Simulation summary

Q: What does r²SCAN give for a neutral Ag-on-Co antisite (Ag_Co) in Co4AgSe8 (space group No. 119) (26-atom supercell)?
A: The N(E) within ~0.4 eV of EF is 0.527 states/eV per atom.

Q: What does r2SCAN+D3(BJ) give for BSi2P (space group No. 122)?
A: The V/N is 15.1 Å3/atom.